Simulation summary

formula & space group & system & theory & remark & result & experiment \\
\hline
ordered Mg0.5Cd0.5As2 & Pc & (001) surface plane & DFT-r2SCAN & - & surface formation energy 0.39 J m⁻² & - \\
Sr2ZnScAsO3 & P4/nmm & - & DFT-r2SCAN & - & computed band-gap energy 1.14 eV & - \\
RbCaAl3Si5O16 & P3 & - & r2SCAN+rVV10 & - & magnetization M 0.00 μB/atom & - \\
Ba6AgS5 & C2/m & (131) surface plane & r2SCAN+rVV10 & - & surface formation energy 0.46 J m⁻² & - \\
Ca2LaReO4(PO4)2 & I41/amd & - & DFT-r2SCAN & - & formation energy from the elements -2.85 eV per atom & - \\
Ni3Ga2Ge & P6/mmm & - & DFT-r2SCAN & - & mass density 7.75 g/cc; cohesive energy per atom 4.24 eV per atom; total density of states (TDOS) at EF 0.533 per eV per atom & - \\
Sr12Ga14O33 & P1 & - & DFT-HSE06 & - & formation energy from the elements -2.41 eV per atom & - \\
Zn2Ti4N3 & P-3m1 & - & DFT-r2SCAN & - & average volume per atom 11.6 Å³/atom & - \\
ordered PbMg0.5Zn3.5SnO4 & P1 & (001) surface plane & DFT-r2SCAN & - & r2SCAN E_ads(H2O, molecular) -0.63 eV & - \\
dimanganese trioxide & Pbcn & - & DFT-r2SCAN & - & formation energy from the elements -2.01 eV per atom & Mn2O3 (phase not stated): formation enthalpy = -971 kJ/mol (298 K) \\
GaSi3C3N & Pm & - & DFT-r2SCAN & - & mass density 4.03 g/cc; energy above the convex hull of competing phases 48 meV/atom; cohesive energy per atom 5.96 eV per atom & - \\
PdTi5Te10 & Cm & - & DFT-r2SCAN & - & mass density 5.84 g/cc; cohesive energy per atom 3.90 eV per atom; total density of states (TDOS) at EF 0.366 per eV per atom & - \\
hafnium tungstate & C2/c & - & DFT-HSE06 & - & computed band-gap energy 4.69 eV & - \\
Li4Cu2SbAsS8 & P-4 & - & DFT-r2SCAN & - & magnetization M 0.00 μB/atom & - \\
Mo3Be2 & P4/mbm & - & DFT-r2SCAN & - & magnetization M 0.00 μB/atom & - \\
Ti2W3N6 & P63/mcm & - & DFT-r2SCAN & - & B0 286 GPa & - \\
ordered Cs2Mg1.5Cd1.5Te4 & I222 & (112) surface plane & r2SCAN+rVV10 & - & surface formation energy 0.40 J m⁻² & - \\
Co4Mn9O26 & P3c1 & - & r2SCAN+U+rVV10 & - & mass density 4.55 g/cc; energy above the convex hull of competing phases 126 meV/atom & - \\
ZrZn4 & Fm-3m & - & revTPSS & - & formation energy from the elements -0.28 eV per atom & - \\
Ca6SnTe7F42 & R3 & (3-1-21) surface plane & DFT-r2SCAN & perhaps lowered by a distortion & surface formation energy 0.20 J m⁻² & - \\
Cu2Si2O5 & P2/c & - & r2SCAN+U+rVV10 & - & average volume per atom 13.8 Å³/atom & - \\
R-niobia & C2/m & element: O & r2SCAN, initial state alone & - & site-averaged O 1s BE (initial-state approximation) 526.87 eV; largest initial-state O 1s core-level shift between any two sites 0.46 eV & - \\
HfTa2C2 & R-3m & - & DFT-PBEsol & - & magnetization M 0.00 μB/atom & - \\
Y3InAs2Te2 & P63/mmc & - & DFT-r2SCAN & - & B0 48 GPa & - \\
CdZnP4 & C2221 & (001) surface & r2SCAN+rVV10 & - & semilocal ionization energy 4.64 eV; semilocal electron affinity χ = E_vac − EC 3.25 eV & - \\
NbPdSi & Pnma & - & r2SCAN+rVV10 & - & formation energy from the elements -0.73 eV per atom & - \\
Fe9Zn & Cmmm & - & DFT-r2SCAN & - & B0 165 GPa & - \\
La6WO12 & R-3 & - & DFT-r2SCAN & - & average volume per atom 16.0 Å³/atom & - \\
Cd3Si2Se6 & P-31c & - & r2SCAN+rVV10 & - & magnetization M 0.00 μB/atom & - \\
TiFeCuSb & F-43m & - & DFT-r2SCAN & - & max. atomic moment 1.89 Bohr magnetons; saturation magnetic polarisation Js 0.00 T; Fermi-level spin polarization magnitude 0.00 % & - \\
ordered Mg0.4Cd0.6Te0.2S0.8 & I-4m2 & - & DFT-HSE06 & - & computed direct gap Eg^dir 1.91 eV & - \\
ordered Cs4.5K1.5MnW2O12 & P-1 & - & r2SCAN+U & - & formation energy from the elements -2.11 eV per atom & - \\